First-principles data

NaCuCd4In2S8 in Amm2, orthorhombic; LDA (remark: doubtful: it includes the strain energy of another functional's geometry); ΔH_mix relative to NaCd2InS4 (Fmm2) and CuCd2InS4 (Fmm2): 13.26 meV atom⁻¹